Task: estimate the DFT-r2SCAN result for Ba3CaSn2O9 [P-3m1, trigonal].
Answer: net magnetization 0.13 μB/atom

Q: What does DFT-r2SCAN give for La2YGa2 [C2/m, monoclinic]?
A: The principal EFG component Vzz at the Y site is -1.82 ×10²¹ V/m² and the asymmetry parameter of the electric field gradient at Y is 0.63.

Q: What does DFT-r2SCAN give for Fr2Mg3F8 [C2/m, monoclinic]?
A: The CBM effective mass is 0.48 m₀.

Task: estimate the DFT-r2SCAN result for Ca2Au4Ga3Ge [P-4m2].
Answer: plasma frequency 5.08 eV, Fermi-surface rms average of vF 7.47 ×10⁵ m/s, ρ0 × λ 15.0 ×10⁻¹⁶ Ω m², minimum plasma frequency 2.32 eV, largest principal plasma frequency 6.00 eV and ρ0λ along the best axis 10.9 ×10⁻¹⁶ Ω m²

Q: What does DFT-r2SCAN give for TaMo6 [R-3, rhombohedral]?
A: The interband contribution to ε2 at 0.5 eV is 42, the interband contribution to ε2 at 0.75 eV is 25, the interband contribution to ε2 at 1 eV is 31, the interband contribution to ε2 at 1.25 eV is 33, the interband contribution to ε2 at 1.5 eV is 35 and the interband contribution to ε2 at 2 eV is 28.

Q: What does DFT-r2SCAN give for Au4Zn2AlSn [R-3m, rhombohedral]?
A: The calculated band gap with SOC is 0.00 eV.

Q: What does DFT-r2SCAN give for Nb2Rh4Zn3 [C2/m]?
A: The average interband contribution to Im(ε) in the 800–2500 nm range is 35.

Task: estimate the r²SCAN+rVV10 result for TlInThCl6 [P-31c, trigonal].
Answer: formation energy relative to the convex hull 86 meV atom⁻¹, atomization energy per atom 4.01 eV/atom, crystal density 4.09 g/cc and formation enthalpy with spin-orbit coupling -1.854 eV/atom

Q: What does DFT-r2SCAN give for MgMn2Pd5 [I4/mmm, tetragonal]?
A: The 3d-projected local density of states at the Fermi level per eV per manganese atom is 0.15 and the 4d-projected local density of states at the Fermi level per eV per palladium atom is 0.13.

Q: What does r²SCAN+rVV10 shifted to the HSE06 gap give for C5H6O2 [P2_12_12_1, orthorhombic]?
A: The a-axis refractive index at 589 nm is 1.68, the refractive index along the b axis at 589 nm is 1.91 and the RI at 589 nm (along c) is 1.75.

Q: What does DFT-r2SCAN give for MgTi2V [P4/mmm]?
A: The plasma frequency is 2.64 eV, the Fermi-surface rms average of vF is 2.81 ×10⁵ m/s, the ρ0 × λ is 21.0 ×10⁻¹⁶ Ω m², the minimum plasma frequency is 2.04 eV, the largest principal plasma frequency is 2.90 eV and the ρ0λ along the best axis is 17.5 ×10⁻¹⁶ Ω m².

Task: estimate the DFT-HSE06 result for Ti3GeO7 [P2_1/m, monoclinic].
Answer: calculated smallest direct gap 3.28 eV and calculated band gap with SOC 2.94 eV

Q: What does DFT-r2SCAN give for CaRh2Sb2 [P4/nmm, tetragonal]?
A: The average Bader charge of Ca is 1.45 e, the average Bader charge of Rh is -0.81 e and the average Bader charge of Sb is 0.09 e.

Q: What does r²SCAN+U give for Sr3LaTi2O8 [P1]?
A: The NN Ti–O separation is 1.93 Å, the NN La–O separation is 2.39 Å and the NN Sr–O separation is 2.42 Å.

Task: estimate the DFT-r2SCAN result for SrIrIn [Pnma, orthorhombic].
Answer: Ir 5d PDOS per atom integrated over occupied states 8.5, DOS-weighted average of E − EF over occupied Ir 5d states -1.88 eV, In 5s PDOS per atom integrated over occupied states 1.4, DOS-weighted average of E − EF over occupied In 5s states -5.79 eV, In 5p PDOS per atom integrated over occupied states 2.1 and DOS-weighted average of E − EF over occupied In 5p states -2.79 eV

Q: What does DFT-r2SCAN give for ReGe2 [C2/m, monoclinic]?
A: The N(EF) is 0.38 per eV per atom.

Q: What does DFT-r2SCAN give for Ac4PdO7 [C2/m]?
A: The average Bader volume of Pd is 18.0 Å^3, the average Bader volume of Ac is 21.4 Å^3 and the average Bader volume of O is 14.4 Å^3.

Task: estimate the r²SCAN+U+rVV10 result for römerite (Fe3(SO4)4·14H2O).
Answer: Fe 3d PDOS per atom integrated over occupied states 5.8, DOS-weighted average of E − E_VBM over occupied Fe 3d states -6.61 eV, H 1s PDOS per atom integrated over occupied states 0.4, DOS-weighted average of E − E_VBM over occupied H 1s states -9.37 eV, S 3p PDOS per atom integrated over occupied states 1.2 and DOS-weighted average of E − E_VBM over occupied S 3p states -8.34 eV

Q: What does DFT-HSE06 give for Sr2FeSbO6 [C2/m, monoclinic]?
A: The calculated smallest direct gap is 3.56 eV and the calculated band gap with SOC is 3.49 eV.

Q: What does DFT-r2SCAN give for SrCaAgSi3 [Fmmm, orthorhombic]?
A: The Ca quadrupolar coupling constant CQ (absolute value) is 0.156 MHz, the maximum calcium nuclear quadrupole resonance (NQR) frequency is 0.032 MHz, the principal EFG component Vzz at the Ag site is 15.0 ×10²¹ V/m² and the asymmetry parameter of the electric field gradient at Ag is 0.14.

Q: What does DFT-r2SCAN give for Zr6NiGa2 [P-62m, hexagonal] (remark: metallic, and in good metals electrons carry most of the heat)?
A: The Pugh's ratio B/G is 2.09, the longitudinal wave velocity is 5.19 km/s, the shear sound velocity is 2.81 km/s, the average elastic wave velocity vm is 3.13 km/s, the characteristic Debye temperature Θ is 344 K and the minimum lattice thermal conductivity κ_min is 0.82 W m-1 K-1.

Q: What does r²SCAN with spin–orbit coupling give for LaAuOS [P2_1, monoclinic]?
A: The SOC-induced valence-band spin splitting is 0.00 meV, the VB spin-splitting coefficient α is 0.08 eV Å, the conduction-band spin splitting is 52 meV and the spin-splitting coefficient αCB is 0.42 eV Å.

Q: What does DFT-r2SCAN give for nabimusaite (KCa12Si4O18(SO4)2F)?
A: The O 2p PDOS per atom integrated over occupied states is 5.2, the DOS-weighted average of E − E_VBM over occupied O 2p states is -2.54 eV, the F 2p PDOS per atom integrated over occupied states is 5.8 and the DOS-weighted average of E − E_VBM over occupied F 2p states is -4.76 eV.

Q: What does r²SCAN+rVV10 give for Na2CeAcSe4 [P2/m]?
A: The formation energy relative to the convex hull is 6 meV atom⁻¹, the atomization energy per atom is 4.63 eV/atom, the crystal density is 5.27 g/cc and the formation enthalpy with spin-orbit coupling is -1.966 eV/atom.